{"compound": "OH-terminated α-cristobalite SiO₂(101) bearing 4.9 single Si–OH groups per square nanometer", "system": "C atom (in C7H12HfNO; bonded to 3 H and N; one of 2 alike) of the adsorbed product of the step O-Hf(C5H5)(NMe2)2* + H2O → O-Hf(C5H5)(NMe2)(OH)* + HNMe2 (earlier: HfCp(NMe2)3 binds at O-H and loses NMe2 as HNMe2), areal coverage of 0.61 per square nanometer", "method": "PBEsol ΔSCF on r²SCAN+rVV10 geometries", "remark": "its lab check passed, but had no case like this; the product may have lower forms", "C 1s binding energy (referenced to the vacuum level of the adsorbate-free surface, calibrated to one measured line) [eV]": 291.00}
{"compound": "bare (110)-oriented molybdenum surface", "system": "C atom (bonded to H, O and 2 C) of intact adsorbed iPrOH, areal coverage of 0.89 per square nanometer", "method": "r²SCAN ΔSCF on r²SCAN+rVV10 geometries", "binding energy Eb of the carbon 1s level with respect to the Fermi energy after calibration to one experimental line [eV]": 286.83}
{"compound": "amorphous HfO2 with 6.7 OH per nm²", "system": "C atom (bonded to 2 O and C) of intact adsorbed EtCOOH, coverage 0.84 per nm²", "method": "HSE06 ΔSCF on r²SCAN+rVV10 geometries", "remark": "its lab check passed, but had no case like this; one small patch, and a learned potential made the glass; less sure, as electrons probably drifted into a level that the hole pulls down", "C 1s binding energy (referenced to the vacuum level of the adsorbate-free surface, calibrated to one measured line) [eV]": 294.20}
{"compound": "bare Ru(0001)", "system": "C atom (bonded to 3 H and C) of intact adsorbed acetylacetone (enol), coverage 0.99 per nm²", "method": "r²SCAN ΔSCF on r²SCAN+rVV10 geometries", "remark": "its lab check passed, but had no case like this", "binding energy Eb of the carbon 1s level with respect to the Fermi energy after calibration to one experimental line [eV]": 284.81}